First-principles data

formula & symmetry & system & method & remark & result \\
\hline
InGa2AsSb2 & P3m1 & -2.4% biaxial strain in the (0001) plane & DFT-LDA & - & density of electronic states g(E) within roughly 0.2 eV on either side of the Fermi level 0.104 states/eV per atom; E_strained − E_unstrained 11.99 meV per atom; average in-plane normal stress (+ tensile, − compressive) -2.851 GPa \\
MoVS2Se2 & #156 & at p = 4 GPa & r²SCAN+D3(BJ) & - & density of electronic states g(E) within roughly 0.2 eV on either side of the Fermi level 0.168 states/eV per atom; spin polarization near the Fermi level -60.14 %; largest atomic spin magnetic moment 0.918 Bohr magnetons \\
CoTeI & Pmmn & - & rVV10 & - & density of electronic states g(E) within roughly 0.2 eV on either side of the Fermi level 0.530 states/eV per atom \\
AlTiSiN & #186 & - & SCAN+rVV10 & - & density of electronic states g(E) within roughly 0.2 eV on either side of the Fermi level 0.570 states/eV per atom \\
SrPbP & #129 & - & DFT (PBEsol) & - & density of electronic states g(E) within roughly 0.2 eV on either side of the Fermi level 0.262 states/eV per atom; Voigt–Reuss–Hill shear modulus 22.84 GPa; E_Hill 58.05 GPa; C11 70.57 GPa; C12 46.41 GPa; C13 14.38 GPa \\
TiTa2V3C3 & P3m1 & - & r²SCAN+SOC & - & density of electronic states g(E) within roughly 0.2 eV on either side of the Fermi level 0.538 states/eV per atom \\
ZrS & #129 & (001) in-plane biaxial strain of +1% & HSE03 & - & density of electronic states g(E) within roughly 0.2 eV on either side of the Fermi level 0.556 states/eV per atom; E_strained − E_unstrained 0.728 meV per atom; average in-plane normal stress (+ tensile, − compressive) 1.430 GPa \\
TaAuAg & P4/nmm & - & DFT-LDA & - & density of electronic states g(E) within roughly 0.2 eV on either side of the Fermi level 0.409 states/eV per atom \\
InAl2 & I4/mmm & - & HSEsol & - & density of electronic states g(E) within roughly 0.2 eV on either side of the Fermi level 0.398 states/eV per atom \\
Heusler FeCo2Ge & #225 & uniaxial strain ε = +2.4% along [110] & r2SCAN meta-GGA & - & density of electronic states g(E) within roughly 0.2 eV on either side of the Fermi level 0.154 states/eV per atom; average Fermi velocity 9.816 10⁵ m/s; spin polarization near the Fermi level 97.76 %; largest atomic spin magnetic moment 3.146 Bohr magnetons; E_strained − E_unstrained 5.480 meV per atom; uniaxial tensile stress (negative in compression) 6.403 GPa \\
Sc2CH2 & #164 & (0001) in-plane biaxial strain of +1% & WC & - & density of electronic states g(E) within roughly 0.2 eV on either side of the Fermi level 0.147 states/eV per atom; E_strained − E_unstrained 1.542 meV per atom; average in-plane normal stress (+ tensile, − compressive) 2.844 GPa \\
ZnVF6 & P312 & - & r²SCAN+rVV10 & doubtful: the run may have ended in a false, metastable or unconverged electronic or spin state & density of electronic states g(E) within roughly 0.2 eV on either side of the Fermi level 0.632 states/eV per atom \\